DFT results

Calculations on the (11-20) InHf4C2Sb surface (space group #187) (d_slab = 5.0 Å) with HSEsol (remark: doubtful: it includes the strain energy of another functional's geometry) yield a surface energy σ of 2.27 J/m^2.
Calculations on the (110) Pd3CoFe2 surface (space group #123) (d_slab = 7.5 Å) with PET-OMat-S (machine-learned potential) yield a surface energy σ of 1.83 J/m^2.
Calculations on the (10-10) Zr8NO2 surface (space group #164) (d_slab = 17.5 Å) with r2SCAN+D3(BJ) yield a surface energy σ of 1.84 J/m^2.
Calculations on the (010) surface of RhZn2Ga (space group P21/m) (8.3 Å film) with PBEsol yield a surface energy σ of 1.33 J/m^2.
Calculations on the (100) NbTbBa2O6 surface (space group #87) (d_slab = 5.9 Å) with PBEsol yield a surface energy σ of 0.92 J/m^2.
Calculations on the (11-20) CdPb2STe2 surface (space group #164) (d_slab = 13.0 Å) with r2SCAN (remark: doubtful: the cells may differ in a second way, such as a distortion that only some of them made, so their differences needn't come from the stated change) yield a surface energy σ of 0.23 J/m^2.
With PBEsol, we obtain for the (11-20) W3V4Ti2 surface (space group #164) (d_slab = 8.7 Å) a surface energy σ of 2.72 J/m^2.
Calculations on the (010) In3As2Sb surface (space group #36) (d_slab = 11.4 Å) with r2SCAN+SOC (remark: doubtful: it includes the strain energy of another functional's geometry) yield a surface energy σ of 0.47 J/m^2.
Calculations on the (11-20) β-SrCN2 surface (space group #166) (d_slab = 3.9 Å) with r2SCAN yield a surface energy σ of 0.56 J/m^2.
With r2SCAN, we obtain for the (010) SnGeTe3 surface (space group #46) (d_slab = 6.3 Å) (remark: doubtful: it includes the strain energy of another functional's geometry) a surface energy σ of 0.06 J/m^2.
With PBEsol, we obtain for the (010) AlZn2Rh3 surface (space group #65) (d_slab = 18.9 Å) a surface energy σ of 2.23 J/m^2.
Calculations on the (100) surface of Pb2OF2 (space group P42/nmc) (16.3 Å film) with SCAN+rVV10 (remark: doubtful: it includes the strain energy of another functional's geometry) yield a surface energy σ of 0.45 J/m^2.
Calculations on the (010) ZrTl2Se3 surface (space group #11) (d_slab = 8.0 Å) with LDA (remark: doubtful: it includes the strain energy of another functional's geometry) yield a surface energy σ of 0.44 J/m^2.
With MACE-MPA-0 (machine-learned potential), we obtain for the (100) ZnMgO2 surface (space group #51) (d_slab = 19.1 Å) a surface energy σ of 0.70 J/m^2.
Calculations on the (010) Cu2BaP4 surface (space group #70) (d_slab = 12.6 Å) with r2SCAN yield a surface energy σ of 0.76 J/m^2.
Calculations on the (001) surface of CoGeO3 (space group C2/c) (7.4 Å film) with r2SCAN yield a surface energy σ of 1.37 J/m^2.